DFT results

* BaSrAg2Te2F2 (space group P4mm, no. 99): r2SCAN+D3(BJ)-ATM computed widest gap near the Fermi level 1.969 eV, computed gap between filled and empty levels 1.969 eV
* Sc4HfRu (space group P4/mmm, no. 123): PET-OMAD-S (machine-learned potential) energy of formation -0.20 eV per atom
* ScNi8P2 (space group C2/m), (001) surface, 6.7 Å film: PBEsol density of states within about 0.2 eV of the Fermi level 0.643 states/eV per atom
* Ti3WAl2C2 (space group P3m1, no. 156): MACE-MPA-0 (machine-learned potential) (remark: without LO-TO splitting) top optical phonon 597 cm⁻¹